First-principles data

DFT (r2SCAN) run on Hf3Zr2SnSb3 in Cmcm finished: enthalpy of formation = -0.6 eV per atom
hybrid DFT (HSE06) run on CsS2Y in P63/mmc finished: calculated minimum direct band gap = 3.81 eV
r2SCAN+rVV10 run on Cl4HgLiRb in Ama2 finished: ρ_calc = 3.64 g/cc, ΔE vs. competing phases = 42 meV per atom, E_coh = 2.82 eV per atom
DD-r2SCANH with spin-orbit coupling run on C2HgO6Sr in P21/c finished: calculated band-gap energy = 6.7 eV